Simulation summary

a lone Ir atom adsorbed on F-covered Si(100)-2×1 (two F per dimer, one on each Si atom) (including any reaction with the surface) was studied in DFT (PBEsol) (remark: the same calculation in r2SCAN+rVV10 missed its lab check; an atom lies within the surface; it reacts with the surface, and a lower structure may well be missing), where its energy required to remove the adatom from the surface to vacuum as a free atom equals 7.09 eV.
a single Ru adatom on α-cristobalite SiO2(101) with 4.9 Si-CH3 per nm² (unreacted with the surface) was studied in DFT (PBEsol) (remark: the same calculation in r2SCAN+rVV10 missed its lab check; rests on an intact structure that is metastable against reacting with the surface), where its energy required to remove the adatom from the surface to vacuum as a free atom equals 1.58 eV.